Computed values

Within DFT-PBEsol, FrRb2Ag3P2 [R-3m] is found to have a mean electron effective mass of 0.29 electron masses.
Within DFT-PBEsol, ordered Al0.2Ga0.8Sb0.4As0.6 [Cm] (remark: doubtful: the gap is so narrow that the bands may be inverted) is found to have a mean electron effective mass of 0.03 electron masses.
MgSc2O4 [Imma] was studied in DFT-HSE06, where its mean electron effective mass equals 0.94 electron masses.
Within DFT-r2SCAN, ordered Ga0.6Al0.4P0.8As0.2 [R3m] is found to have a mean electron effective mass of 0.36 electron masses.
Within DFT-PBEsol, Rb2LuScS4 [P-3m1] is found to have a mean electron effective mass of 0.69 electron masses.
Within rVV10, Hf2SnS2Se4 [P3m1] is found to have a mean electron effective mass of 0.49 electron masses.
CsFeF6 [R-3m] was studied in DFT-r2SCAN (remark: doubtful), where its mean electron effective mass equals 6.63 electron masses.
Within rVV10, AgH4MoNO4 [I-4] is found to have a mean electron effective mass of 0.82 electron masses.
Within DFT-r2SCAN, Mg2HgSeTe2 [Cm] is found to have a mean electron effective mass of 0.16 electron masses.
ordered In0.2Al0.8P [I-4] was studied in PBEsol+D3 (remark: doubtful), where its mean electron effective mass equals 0.32 electron masses.
Within DFT (LDA), PbHg3ZnTe5 [R3m] (remark: doubtful: the gap is so narrow that the bands may be inverted) is found to have a mean electron effective mass of 0.05 electron masses.
SrCa2S3 [P-3m1] was studied in DFT-r2SCAN, where its mean electron effective mass equals 0.42 electron masses.
ZnTl2Se4 [I-4] was studied in DFT-r2SCAN, where its mean electron effective mass equals 0.08 electron masses.
GeAl2O4 [Ama2] was studied in AM05, where its mean electron effective mass equals 1.02 electron masses.
Within DFT-r2SCAN, In2GaAl2N5 [I-4m2] is found to have a mean electron effective mass of 0.17 electron masses.
BaHfSe3 [R-3c] was studied in SCAN+rVV10, where its mean electron effective mass equals 0.30 electron masses.
Within DFT-r2SCAN, ordered CdS0.625Te0.375 [P3m1] (remark: doubtful: the gap is so narrow that the bands may be inverted) is found to have a mean electron effective mass of 0.12 electron masses.
Within MS0, Cu2SiS3 [Imm2] is found to have a mean electron effective mass of 0.41 electron masses.
CoNiVSi3 [I212121] was studied in MVS (remark: doubtful: the gap is so narrow that the bands may be inverted), where its mean electron effective mass equals 0.48 electron masses.
Within DFT-PBEsol, Y2InSbO7 [Ama2] is found to have a mean electron effective mass of 0.36 electron masses.
ordered Zn0.25Cd0.5Hg0.25Se [Pmm2] was studied in GLLB-SC, where its mean electron effective mass equals 0.06 electron masses.
Within DFT-PBEsol, PdTl2Br6 [Fm-3m] (remark: doubtful: the gap is so narrow that the bands may be inverted) is found to have a mean electron effective mass of 0.31 electron masses.
Within DFT-PBEsol, ordered Mg0.5Hg0.5Te [P3m1] (remark: doubtful: the gap is so narrow that the bands may be inverted) is found to have a mean electron effective mass of 0.03 electron masses.
ordered BaSi0.5Ge0.5O3 [P21] was studied in WC, where its mean electron effective mass equals 0.43 electron masses.
Within DFT-PBEsol, MgBeZn2S4 [P3m1] is found to have a mean electron effective mass of 0.23 electron masses.
Within DFT-PBEsol, RbO2Cl [C2/c] is found to have a mean electron effective mass of 2.36 electron masses.
Within DFT-HSE06, Sr4GeSeI2 [P2/m] (remark: doubtful) is found to have a mean electron effective mass of 0.35 electron masses.
titanium orthosilicate [Cmmm] was studied in DFT-r2SCAN, where its mean electron effective mass equals 0.92 electron masses.
CsRb3Se2 [P-4m2] was studied in DFT-PBEsol, where its mean electron effective mass equals 0.31 electron masses.
MgAg2GeO4 [I-4] was studied in HISS, where its mean electron effective mass equals 0.37 electron masses.
Within DFT-r2SCAN, Mg2CuGaSe4 [I-42m] is found to have a mean electron effective mass of 0.17 electron masses.
Rb4KH5 [R-3m] was studied in DFT (LDA) (remark: doubtful), where its mean electron effective mass equals 0.41 electron masses.